| Compound | Case | Theory | ∫(ρ↑ − ρ↓) dV over the atom's Voronoi cell [electrons] |
|---|---|---|---|
| baddeleyite-type HfO2 | vacancy–tungsten complex (V_Hf–W_Hf), charge -3, spin 1/2, about C1 symmetry, nucleus: W with 7 O at 1.81 to 2.31 Å, part of the defect and with the most spin | DD-PBE0 on HSE06 geometries | 0.724 |